r2SCAN+rVV10 run on (101) surface of α-cristobalite SiO2 with 4.9 Q³ silanols/nm², band of the Hf-O stretch of OH bonded to Hf (mixed with the bend of OH bonded to Hf; the 2nd highest in wavenumber of 3 such; one mode per cell) at the reacting site before the step Hf-O-H* + InMe3 → Hf-O-InMe2* + CH4 (earlier: HfCl4 binds at O-H and loses Cl as HCl, then H2O replaces the grafted group's Cl with OH, releasing HCl (three times)), A_cell = 1.6 nm² (remark: less sure, as it couples to atoms that were held) finished: weight of the assigned motion in the band = 52 %